Computed values

## MgAg2Cu (Fm-3m), (110) surface, 11.1 Å film
SOGGA results
work function: 4.27 eV

## GeSiTi (Pm, no. 6)
PBEsol results
shear modulus (Hill average): 99.05 GPa
Young's modulus (Hill average): 237.1 GPa
energy of mixing from TiSi2 and TiGe2 in the Cmcm structure: 22.37 meV/atom
Poisson's ratio (Hill average): 0.197
longitudinal speed of sound in a polycrystal: 6.872 km/s
transverse speed of sound in a polycrystal: 4.221 km/s

## tin platinum sulfide Sn$_{2}$PtS$_{6}$ (C2/m, no. 12), 2D form, 2 layers thick
r2SCAN+rVV10 results
ionization potential: 6.61 eV

## CoRhTe2Br2 (Pm)
LDA+U results
remark: doubtful
hole mass (harmonic mean over directions): 1.051 m_e